D023 Al$_{3}$Zr [I4/mmm, tetragonal] (D0₂₃ structure) was studied in TASK (remark: not checked against measurements), where its Fermi surface area summed over both spins equals 15.6 Å⁻², its mean Fermi velocity equals 8.23 ×10⁵ m/s and its density of states at the Fermi level equals 0.220 states/(eV atom).
Within RPBE, Cu [Fm-3m] (remark: not checked against measurements) is found to have a Fermi surface area summed over both spins of 44.2 Å⁻², a mean Fermi velocity of 10.8 ×10⁵ m/s and a density of states at the Fermi level of 0.313 states/(eV atom).